Relaxed structures from a DFT study of atomic Cl adsorbed on Si-terminated Mo3Si(110) precovered with 5.9 O per nm²

They can include metastable forms and reference structures, such as a clean host or a free molecule. Learned potentials proposed many of the starting structures, and made any amorphous part.

A slab (Mo48O8Si24), relaxed in rev-vdW-DF2 with the first 32 atoms held:
80
Lattice="11.9807 0 0 -3.9936 11.2955 0 0 0 22.5" pbc="T T F"
Si 5.99 0 6
Si 9.984 1.412 6
Si 1.997 2.824 6
Si 5.99 4.236 6
Si -1.997 5.648 6
Si 1.997 7.06 6
Si 5.99 8.472 6
Si -1.997 9.884 6
Mo 0.499 0.706 6.865
Mo 3.494 0.706 6.865
Mo -0.499 3.53 6.865
Mo 8.486 3.53 6.865
Mo 4.493 6.354 6.865
Mo 7.488 6.354 6.865
Mo 0.499 9.178 6.865
Mo 3.494 9.178 6.865
Mo 7.987 0.706 7.729
Mo 5.99 2.118 7.729
Mo 3.994 3.53 7.729
Mo 1.997 4.942 7.729
Mo 0 6.354 7.729
Mo -1.997 7.766 7.729
Mo 7.987 9.178 7.729
Mo 5.99 10.589 7.729
Mo 1.498 2.118 8.594
Mo 10.483 2.118 8.594
Mo 6.489 4.942 8.594
Mo 9.485 4.942 8.594
Mo 2.496 7.766 8.594
Mo 5.491 7.766 8.594
Mo -1.498 10.589 8.594
Mo 1.498 10.589 8.594
Si 3.981 5.62 9.44
Si 7.974 11.268 9.44
Si 3.994 1.402 9.451
Si 8 2.848 9.461
Si -0.01 4.223 9.458
Si 7.988 7.05 9.451
Si 0.013 8.496 9.461
Si 3.984 9.871 9.458
Mo 6.547 0.767 10.32
Mo 5.473 3.46 10.288
Mo 2.55 3.562 10.341
Mo -1.44 6.415 10.32
Mo -2.514 9.108 10.288
Mo 6.544 9.21 10.341
Mo 9.45 0.62 10.362
Mo 1.462 6.268 10.362
Mo 1.901 0.67 11.135
Mo 5.895 6.318 11.135
Mo -0.075 2.081 11.159
Mo 9.953 3.599 11.155
Mo 7.989 5.038 11.204
Mo 3.919 7.728 11.159
Mo 1.966 9.247 11.155
Mo 0.002 10.686 11.204
Mo 4.385 2.113 12.11
Mo 7.479 2.271 12.1
Mo 8.378 7.761 12.11
Mo -0.509 7.919 12.1
Mo 3.512 4.822 12.232
Mo 0.502 4.869 12.152
Mo 4.496 10.517 12.152
Mo 7.505 10.469 12.232
Si 10.073 1.41 12.746
Si 1.825 2.699 12.725
Si 5.966 4.22 12.7
Si 2.086 7.058 12.746
Si 5.819 8.346 12.725
Si -2.021 9.867 12.7
Si 6.226 0.148 12.794
Si -1.762 5.796 12.794
O 4.587 0.236 13.165
O 9.164 2.706 13.24
O 8.58 5.884 13.165
O 1.177 8.353 13.24
O 3.206 3.098 13.609
O 2.011 5.632 13.605
O 7.2 8.746 13.609
O 6.005 11.28 13.605

A slab (Mo48O8Si24), relaxed in rev-vdW-DF2 with the first 32 atoms held:
80
Lattice="11.9807 0 0 -3.9936 11.2955 0 0 0 22.5" pbc="T T F"
Si 5.99 0 6
Si 9.984 1.412 6
Si 1.997 2.824 6
Si 5.99 4.236 6
Si -1.997 5.648 6
Si 1.997 7.06 6
Si 5.99 8.472 6
Si -1.997 9.884 6
Mo 0.499 0.706 6.865
Mo 3.494 0.706 6.865
Mo -0.499 3.53 6.865
Mo 8.486 3.53 6.865
Mo 4.493 6.354 6.865
Mo 7.488 6.354 6.865
Mo 0.499 9.178 6.865
Mo 3.494 9.178 6.865
Mo 7.987 0.706 7.729
Mo 5.99 2.118 7.729
Mo 3.994 3.53 7.729
Mo 1.997 4.942 7.729
Mo 0 6.354 7.729
Mo -1.997 7.766 7.729
Mo 7.987 9.178 7.729
Mo 5.99 10.589 7.729
Mo 1.498 2.118 8.594
Mo 10.483 2.118 8.594
Mo 6.489 4.942 8.594
Mo 9.485 4.942 8.594
Mo 2.496 7.766 8.594
Mo 5.491 7.766 8.594
Mo -1.498 10.589 8.594
Mo 1.498 10.589 8.594
Si 7.97 2.825 9.448
Si 3.99 5.651 9.416
Si 11.977 0.007 9.478
Si 4.003 1.397 9.451
Si -0.009 4.2 9.459
Si 7.996 7.069 9.461
Si 0.016 8.485 9.467
Si 3.978 9.891 9.461
Mo 9.424 0.668 10.344
Mo 5.415 3.479 10.306
Mo 2.542 3.597 10.303
Mo 1.441 6.29 10.311
Mo -1.458 6.421 10.308
Mo 6.492 9.252 10.301
Mo 6.527 0.777 10.38
Mo -2.563 9.138 10.371
Mo 2.055 0.714 11.144
Mo 6.044 6.326 11.133
Mo 4.044 7.684 11.134
Mo 0.041 2.069 11.207
Mo 9.979 3.49 11.182
Mo 7.998 4.891 11.158
Mo 2.093 9.108 11.182
Mo 0.073 10.545 11.171
Mo 4.447 2.085 12.115
Mo 0.501 4.848 12.079
Mo 3.569 4.972 12.087
Mo -0.388 7.779 12.127
Mo 7.404 2.175 12.237
Mo 8.508 7.782 12.216
Mo 4.537 10.485 12.165
Mo 7.454 10.553 12.199
Si 2.091 2.872 12.712
Si 5.968 4.261 12.691
Si -1.885 5.565 12.681
Si 2.001 6.933 12.708
Si 6.014 8.317 12.713
Si 1.899 11.275 12.747
Si 9.916 1.555 12.762
Si -1.985 10.129 12.785
O -0.49 9.567 13.224
O 11.401 1.085 13.283
O 2.76 9.975 13.256
O 8.595 0.972 13.576
O 5.843 1.376 13.635
O -2.02 7.003 13.554
O -3.267 9.482 13.616
O 5.934 9.758 13.588

A slab (Mo48O8Si24), relaxed in rev-vdW-DF2 with the first 32 atoms held:
80
Lattice="11.9807 0 0 -3.9936 11.2955 0 0 0 22.5" pbc="T T F"
Si 5.99 0 6
Si 9.984 1.412 6
Si 1.997 2.824 6
Si 5.99 4.236 6
Si -1.997 5.648 6
Si 1.997 7.06 6
Si 5.99 8.472 6
Si -1.997 9.884 6
Mo 0.499 0.706 6.865
Mo 3.494 0.706 6.865
Mo -0.499 3.53 6.865
Mo 8.486 3.53 6.865
Mo 4.493 6.354 6.865
Mo 7.488 6.354 6.865
Mo 0.499 9.178 6.865
Mo 3.494 9.178 6.865
Mo 7.987 0.706 7.729
Mo 5.99 2.118 7.729
Mo 3.994 3.53 7.729
Mo 1.997 4.942 7.729
Mo 0 6.354 7.729
Mo -1.997 7.766 7.729
Mo 7.987 9.178 7.729
Mo 5.99 10.589 7.729
Mo 1.498 2.118 8.594
Mo 10.483 2.118 8.594
Mo 6.489 4.942 8.594
Mo 9.485 4.942 8.594
Mo 2.496 7.766 8.594
Mo 5.491 7.766 8.594
Mo -1.498 10.589 8.594
Mo 1.498 10.589 8.594
Si 4 1.4 9.445
Si 3.987 5.642 9.41
Si 7.995 7.066 9.441
Si 11.971 -0.001 9.469
Si 7.992 2.827 9.46
Si -0.019 4.191 9.474
Si 0.017 8.486 9.459
Si 3.983 9.895 9.452
Mo 9.421 0.67 10.34
Mo 5.411 3.474 10.306
Mo 2.524 3.593 10.311
Mo 1.448 6.283 10.295
Mo -1.449 6.42 10.324
Mo 6.495 9.248 10.319
Mo 6.532 0.787 10.383
Mo -2.556 9.133 10.361
Mo 7.978 4.909 11.135
Mo 6.013 6.326 11.108
Mo 4.021 7.69 11.133
Mo 2.052 0.69 11.152
Mo 0.039 2.025 11.198
Mo 2.092 9.128 11.164
Mo 0.08 10.577 11.163
Mo 9.998 3.547 11.253
Mo 4.435 2.088 12.11
Mo 0.498 4.822 12.095
Mo 3.546 4.972 12.085
Mo -0.36 7.8 12.086
Mo 8.415 7.785 12.157
Mo 4.521 10.483 12.171
Mo 7.444 10.548 12.22
Mo 7.401 2.195 12.253
Si 9.88 1.499 12.726
Si 2.07 2.853 12.714
Si 5.96 4.277 12.69
Si 1.985 6.921 12.703
Si 5.949 8.324 12.725
Si -2.019 5.87 12.751
Si -1.988 10.031 12.764
Si 1.889 11.287 12.754
O -1.268 4.412 13.183
O 11.381 1.122 13.277
O -0.491 9.508 13.254
O 2.747 9.979 13.252
O 8.57 0.959 13.586
O 5.844 1.397 13.633
O -3.281 9.422 13.614
O 5.916 9.767 13.606

A slab (ClMo48O8Si24), relaxed in rev-vdW-DF2 with the first 32 atoms held:
81
Lattice="11.9807 0 0 -3.9936 11.2955 0 0 0 22.5" pbc="T T F"
Si 5.99 0 6
Si 9.984 1.412 6
Si 1.997 2.824 6
Si 5.99 4.236 6
Si -1.997 5.648 6
Si 1.997 7.06 6
Si 5.99 8.472 6
Si -1.997 9.884 6
Mo 0.499 0.706 6.865
Mo 3.494 0.706 6.865
Mo -0.499 3.53 6.865
Mo 8.486 3.53 6.865
Mo 4.493 6.354 6.865
Mo 7.488 6.354 6.865
Mo 0.499 9.178 6.865
Mo 3.494 9.178 6.865
Mo 7.987 0.706 7.729
Mo 5.99 2.118 7.729
Mo 3.994 3.53 7.729
Mo 1.997 4.942 7.729
Mo 0 6.354 7.729
Mo -1.997 7.766 7.729
Mo 7.987 9.178 7.729
Mo 5.99 10.589 7.729
Mo 1.498 2.118 8.594
Mo 10.483 2.118 8.594
Mo 6.489 4.942 8.594
Mo 9.485 4.942 8.594
Mo 2.496 7.766 8.594
Mo 5.491 7.766 8.594
Mo -1.498 10.589 8.594
Mo 1.498 10.589 8.594
Si 3.986 1.407 9.448
Si 7.978 2.83 9.438
Si 4.001 5.624 9.439
Si 0 0.028 9.469
Si 0.023 4.234 9.453
Si 7.985 7.054 9.452
Si 0.008 8.462 9.478
Si 3.959 9.868 9.459
Mo 9.434 0.645 10.315
Mo 6.54 0.772 10.309
Mo 5.479 3.431 10.312
Mo 1.498 6.278 10.345
Mo -2.523 9.111 10.34
Mo 6.54 9.23 10.299
Mo 2.561 3.575 10.372
Mo -1.431 6.38 10.353
Mo 9.928 3.554 11.094
Mo 5.908 6.342 11.146
Mo 1.944 0.749 11.172
Mo -0.062 2.209 11.195
Mo 7.936 4.98 11.151
Mo 3.961 7.757 11.152
Mo 1.923 9.191 11.221
Mo -0.023 10.636 11.151
Mo 4.443 10.523 12.041
Mo 4.482 2.028 12.109
Mo 7.548 2.257 12.123
Mo 8.414 7.745 12.129
Mo 7.433 10.691 12.111
Mo 0.499 4.938 12.18
Mo 3.581 4.882 12.227
Mo -0.525 7.712 12.21
Si 6.047 0.107 12.709
Si 9.901 1.382 12.747
Si 6.008 4.196 12.693
Si 5.98 8.534 12.687
Si -1.885 9.917 12.749
Si 2.061 2.695 12.765
Si 9.979 5.395 12.782
Si 2.209 7.068 12.784
O 8.489 5.951 13.221
O 0.553 3.086 13.271
O 1.231 8.292 13.281
O -2.86 11.162 13.252
O 3.384 3.156 13.644
O 2.078 5.622 13.591
O -0.707 6.028 13.609
O -2.048 8.493 13.584
Cl 8.788 2.207 14.506

A slab (ClMo48O8Si24), relaxed in rev-vdW-DF2 with the first 32 atoms held:
81
Lattice="11.9807 0 0 -3.9936 11.2955 0 0 0 22.5" pbc="T T F"
Si 5.99 0 6
Si 9.984 1.412 6
Si 1.997 2.824 6
Si 5.99 4.236 6
Si -1.997 5.648 6
Si 1.997 7.06 6
Si 5.99 8.472 6
Si -1.997 9.884 6
Mo 0.499 0.706 6.865
Mo 3.494 0.706 6.865
Mo -0.499 3.53 6.865
Mo 8.486 3.53 6.865
Mo 4.493 6.354 6.865
Mo 7.488 6.354 6.865
Mo 0.499 9.178 6.865
Mo 3.494 9.178 6.865
Mo 7.987 0.706 7.729
Mo 5.99 2.118 7.729
Mo 3.994 3.53 7.729
Mo 1.997 4.942 7.729
Mo 0 6.354 7.729
Mo -1.997 7.766 7.729
Mo 7.987 9.178 7.729
Mo 5.99 10.589 7.729
Mo 1.498 2.118 8.594
Mo 10.483 2.118 8.594
Mo 6.489 4.942 8.594
Mo 9.485 4.942 8.594
Mo 2.496 7.766 8.594
Mo 5.491 7.766 8.594
Mo -1.498 10.589 8.594
Mo 1.498 10.589 8.594
Si 4 1.42 9.443
Si 7.985 7.064 9.434
Si 8.009 2.828 9.48
Si -0.023 4.229 9.455
Si 3.986 5.63 9.469
Si 0.009 8.48 9.451
Si 3.993 9.873 9.477
Si 7.979 11.287 9.453
Mo 6.557 0.756 10.3
Mo 5.467 3.444 10.314
Mo 2.539 3.562 10.334
Mo -1.449 6.411 10.303
Mo -2.526 9.1 10.304
Mo 6.547 9.229 10.33
Mo 9.459 0.627 10.37
Mo 1.45 6.282 10.351
Mo 1.931 0.714 11.138
Mo -0.027 2.142 11.141
Mo 7.971 5.034 11.143
Mo -0.031 10.678 11.121
Mo 9.931 3.594 11.213
Mo 5.926 6.383 11.151
Mo 3.906 7.777 11.181
Mo 1.941 9.264 11.18
Mo 0.447 4.869 12.107
Mo 3.465 4.892 12.148
Mo 8.407 7.764 12.118
Mo -0.547 7.911 12.113
Mo 4.438 2.115 12.173
Mo 7.432 2.222 12.165
Mo 7.525 10.517 12.212
Mo 4.451 10.592 12.211
Si 5.877 0.061 12.698
Si 5.974 4.385 12.691
Si -1.961 5.803 12.717
Si 2.03 7.052 12.748
Si 5.804 8.452 12.708
Si -1.993 9.922 12.685
Si 10.167 1.451 12.767
Si 1.694 2.578 13.024
O 9.195 2.697 13.243
O 1.093 8.283 13.321
O 7.285 0.449 13.544
O 3.22 3.199 13.463
O 10.053 0.015 13.596
O 6.002 2.961 13.581
O 1.937 5.592 13.554
O 7.221 8.77 13.574
Cl 0.975 2.033 14.925

A slab (ClMo48O8Si24), relaxed in rev-vdW-DF2 with the first 32 atoms held:
81
Lattice="11.9807 0 0 -3.9936 11.2955 0 0 0 22.5" pbc="T T F"
Si 5.99 0 6
Si 9.984 1.412 6
Si 1.997 2.824 6
Si 5.99 4.236 6
Si -1.997 5.648 6
Si 1.997 7.06 6
Si 5.99 8.472 6
Si -1.997 9.884 6
Mo 0.499 0.706 6.865
Mo 3.494 0.706 6.865
Mo -0.499 3.53 6.865
Mo 8.486 3.53 6.865
Mo 4.493 6.354 6.865
Mo 7.488 6.354 6.865
Mo 0.499 9.178 6.865
Mo 3.494 9.178 6.865
Mo 7.987 0.706 7.729
Mo 5.99 2.118 7.729
Mo 3.994 3.53 7.729
Mo 1.997 4.942 7.729
Mo 0 6.354 7.729
Mo -1.997 7.766 7.729
Mo 7.987 9.178 7.729
Mo 5.99 10.589 7.729
Mo 1.498 2.118 8.594
Mo 10.483 2.118 8.594
Mo 6.489 4.942 8.594
Mo 9.485 4.942 8.594
Mo 2.496 7.766 8.594
Mo 5.491 7.766 8.594
Mo -1.498 10.589 8.594
Mo 1.498 10.589 8.594
Si 4.019 1.44 9.423
Si 8.003 2.809 9.441
Si 0.002 4.231 9.448
Si 7.977 7.081 9.442
Si 0.008 8.481 9.442
Si 0.011 0.019 9.475
Si 4 5.665 9.457
Si 3.98 9.847 9.469
Mo 9.476 0.618 10.316
Mo 6.562 0.747 10.283
Mo 2.568 3.584 10.348
Mo -1.461 6.408 10.274
Mo -2.552 9.14 10.328
Mo 6.541 9.249 10.334
Mo 5.487 3.463 10.37
Mo 1.452 6.274 10.426
Mo 2.021 0.775 11.125
Mo 8 4.972 11.101
Mo 0.028 10.715 11.117
Mo -0.034 2.144 11.185
Mo 9.949 3.518 11.16
Mo 5.988 6.417 11.166
Mo 3.907 7.751 11.22
Mo 1.926 9.163 11.185
Mo -0.621 7.935 12.034
Mo 7.55 2.087 12.102
Mo 3.664 4.995 12.103
Mo 8.413 7.753 12.123
Mo 4.395 10.557 12.065
Mo 4.631 2.135 12.244
Mo 0.304 4.87 12.188
Mo 7.614 10.637 12.192
Si 9.902 5.763 12.69
Si 5.881 8.663 12.737
Si -1.939 10.009 12.689
Si 2.036 11.287 12.698
Si 9.889 1.328 12.767
Si 2.105 2.695 12.754
Si 6.344 4.282 12.781
Si 1.717 6.842 13.026
O 3.35 6.876 13.128
O 1.12 8.376 13.14
O 0.555 3.043 13.202
O 5.408 5.553 13.198
O 6.173 2.883 13.646
O 3.387 3.328 13.597
O 7.339 8.745 13.586
O 1.016 5.681 13.928
Cl 11.107 0.623 14.477

A slab (ClMo48O8Si24), relaxed in rev-vdW-DF2 with the first 32 atoms held:
81
Lattice="11.9807 0 0 -3.9936 11.2955 0 0 0 22.5" pbc="T T F"
Si 5.99 0 6
Si 9.984 1.412 6
Si 1.997 2.824 6
Si 5.99 4.236 6
Si -1.997 5.648 6
Si 1.997 7.06 6
Si 5.99 8.472 6
Si -1.997 9.884 6
Mo 0.499 0.706 6.865
Mo 3.494 0.706 6.865
Mo -0.499 3.53 6.865
Mo 8.486 3.53 6.865
Mo 4.493 6.354 6.865
Mo 7.488 6.354 6.865
Mo 0.499 9.178 6.865
Mo 3.494 9.178 6.865
Mo 7.987 0.706 7.729
Mo 5.99 2.118 7.729
Mo 3.994 3.53 7.729
Mo 1.997 4.942 7.729
Mo 0 6.354 7.729
Mo -1.997 7.766 7.729
Mo 7.987 9.178 7.729
Mo 5.99 10.589 7.729
Mo 1.498 2.118 8.594
Mo 10.483 2.118 8.594
Mo 6.489 4.942 8.594
Mo 9.485 4.942 8.594
Mo 2.496 7.766 8.594
Mo 5.491 7.766 8.594
Mo -1.498 10.589 8.594
Mo 1.498 10.589 8.594
Si 4.005 1.43 9.445
Si 7.983 7.063 9.439
Si 7.977 11.284 9.447
Si 8.014 2.826 9.478
Si -0.018 4.221 9.468
Si 3.983 5.643 9.455
Si 0.01 8.478 9.452
Si 3.991 9.871 9.478
Mo 6.558 0.762 10.299
Mo 5.483 3.471 10.332
Mo 2.559 3.581 10.311
Mo -1.445 6.409 10.3
Mo -2.529 9.097 10.307
Mo 6.545 9.222 10.327
Mo 9.458 0.623 10.373
Mo 1.454 6.287 10.36
Mo 1.92 0.699 11.134
Mo 7.958 5.029 11.143
Mo 5.913 6.334 11.141
Mo -0.031 10.675 11.114
Mo -0.064 2.116 11.173
Mo 9.921 3.602 11.221
Mo 3.915 7.769 11.187
Mo 1.943 9.263 11.177
Mo 4.479 2.15 12.149
Mo 7.432 2.256 12.141
Mo 0.456 4.894 12.127
Mo 8.408 7.761 12.123
Mo -0.546 7.913 12.113
Mo 3.506 4.922 12.162
Mo 7.519 10.517 12.209
Mo 4.443 10.586 12.21
Si 5.877 0.055 12.699
Si 1.884 2.775 12.67
Si -1.967 5.811 12.717
Si 5.808 8.426 12.704
Si -1.994 9.921 12.686
Si 10.121 1.439 12.769
Si 2.051 7.074 12.761
Si 6.115 4.612 13.052
O 9.179 2.705 13.25
O 1.098 8.302 13.313
O 7.279 0.441 13.545
O 5.983 2.971 13.476
O 3.273 3.209 13.533
O 10.043 0.002 13.601
O 1.97 5.629 13.582
O 7.217 8.769 13.569
Cl 6.464 5.47 14.935

A slab (ClMo48O8Si24), relaxed in rev-vdW-DF2 with the first 32 atoms held:
81
Lattice="11.9807 0 0 -3.9936 11.2955 0 0 0 22.5" pbc="T T F"
Si 5.99 0 6
Si 9.984 1.412 6
Si 1.997 2.824 6
Si 5.99 4.236 6
Si -1.997 5.648 6
Si 1.997 7.06 6
Si 5.99 8.472 6
Si -1.997 9.884 6
Mo 0.499 0.706 6.865
Mo 3.494 0.706 6.865
Mo -0.499 3.53 6.865
Mo 8.486 3.53 6.865
Mo 4.493 6.354 6.865
Mo 7.488 6.354 6.865
Mo 0.499 9.178 6.865
Mo 3.494 9.178 6.865
Mo 7.987 0.706 7.729
Mo 5.99 2.118 7.729
Mo 3.994 3.53 7.729
Mo 1.997 4.942 7.729
Mo 0 6.354 7.729
Mo -1.997 7.766 7.729
Mo 7.987 9.178 7.729
Mo 5.99 10.589 7.729
Mo 1.498 2.118 8.594
Mo 10.483 2.118 8.594
Mo 6.489 4.942 8.594
Mo 9.485 4.942 8.594
Mo 2.496 7.766 8.594
Mo 5.491 7.766 8.594
Mo -1.498 10.589 8.594
Mo 1.498 10.589 8.594
Si 4 1.423 9.443
Si 7.991 7.071 9.447
Si 0.019 8.476 9.447
Si 7.974 11.289 9.446
Si 8.007 2.829 9.483
Si -0.016 4.215 9.466
Si 3.992 5.636 9.466
Si 3.986 9.873 9.48
Mo 6.55 0.758 10.302
Mo 5.471 3.45 10.321
Mo 2.558 3.571 10.322
Mo -1.444 6.397 10.292
Mo -2.513 9.114 10.311
Mo 6.539 9.23 10.319
Mo 9.45 0.63 10.369
Mo 1.459 6.276 10.353
Mo 1.925 0.692 11.133
Mo 7.969 5.035 11.149
Mo -0.045 10.675 11.124
Mo -0.066 2.11 11.17
Mo 9.924 3.601 11.221
Mo 5.925 6.382 11.155
Mo 3.908 7.773 11.185
Mo 1.937 9.264 11.185
Mo 0.447 4.889 12.124
Mo 8.45 7.797 12.107
Mo -0.562 7.918 12.073
Mo 4.474 2.132 12.204
Mo 7.433 2.222 12.167
Mo 3.479 4.905 12.199
Mo 7.541 10.522 12.17
Mo 4.442 10.579 12.204
Si 5.879 0.057 12.705
Si 1.858 2.757 12.682
Si 5.97 4.391 12.708
Si -1.964 5.818 12.722
Si 2.028 7.075 12.748
Si 5.826 8.455 12.701
Si 10.133 1.436 12.772
Si -1.931 9.989 12.827
O 9.185 2.691 13.262
O 1.09 8.326 13.278
O 7.293 0.436 13.547
O 6.013 2.956 13.591
O 3.229 3.173 13.572
O 1.95 5.639 13.585
O 7.248 8.787 13.554
O 6.069 11.288 13.584
Cl -1.802 10.389 14.891

A slab (Mo48O8Si24), relaxed in rev-vdW-DF2 with the first 32 atoms held:
80
Lattice="11.9807 0 0 -3.9936 11.2955 0 0 0 22.5" pbc="T T F"
Si 5.99 0 6
Si 9.984 1.412 6
Si 1.997 2.824 6
Si 5.99 4.236 6
Si -1.997 5.648 6
Si 1.997 7.06 6
Si 5.99 8.472 6
Si -1.997 9.884 6
Mo 0.499 0.706 6.865
Mo 3.494 0.706 6.865
Mo -0.499 3.53 6.865
Mo 8.486 3.53 6.865
Mo 4.493 6.354 6.865
Mo 7.488 6.354 6.865
Mo 0.499 9.178 6.865
Mo 3.494 9.178 6.865
Mo 7.987 0.706 7.729
Mo 5.99 2.118 7.729
Mo 3.994 3.53 7.729
Mo 1.997 4.942 7.729
Mo 0 6.354 7.729
Mo -1.997 7.766 7.729
Mo 7.987 9.178 7.729
Mo 5.99 10.589 7.729
Mo 1.498 2.118 8.594
Mo 10.483 2.118 8.594
Mo 6.489 4.942 8.594
Mo 9.485 4.942 8.594
Mo 2.496 7.766 8.594
Mo 5.491 7.766 8.594
Mo -1.498 10.589 8.594
Mo 1.498 10.589 8.594
Si 3.998 1.422 9.441
Si 7.988 7.063 9.431
Si 0.01 8.477 9.449
Si 7.978 11.286 9.445
Si 8.009 2.829 9.48
Si -0.018 4.22 9.467
Si 3.991 5.638 9.465
Si 3.991 9.873 9.478
Mo 6.554 0.759 10.301
Mo 5.471 3.45 10.317
Mo 2.557 3.577 10.319
Mo -1.447 6.409 10.301
Mo -2.525 9.099 10.306
Mo 6.547 9.228 10.328
Mo 9.456 0.627 10.374
Mo 1.452 6.285 10.357
Mo 1.926 0.699 11.137
Mo 7.966 5.035 11.148
Mo -0.03 10.676 11.117
Mo -0.067 2.112 11.172
Mo 9.922 3.601 11.218
Mo 5.927 6.385 11.152
Mo 3.909 7.772 11.187
Mo 1.941 9.268 11.179
Mo 0.448 4.893 12.125
Mo 8.404 7.76 12.115
Mo -0.549 7.914 12.112
Mo 4.471 2.128 12.196
Mo 7.434 2.224 12.164
Mo 3.484 4.906 12.197
Mo 7.528 10.519 12.208
Mo 4.447 10.583 12.211
Si 5.879 0.057 12.704
Si 1.858 2.768 12.676
Si 5.966 4.388 12.702
Si -1.97 5.814 12.722
Si 5.808 8.454 12.706
Si -1.993 9.921 12.689
Si 10.128 1.438 12.771
Si 2.038 7.077 12.754
O 9.184 2.696 13.262
O 1.089 8.304 13.317
O 7.291 0.439 13.547
O 10.053 0.003 13.605
O 6.013 2.952 13.585
O 3.23 3.171 13.569
O 1.962 5.637 13.585
O 7.223 8.764 13.575
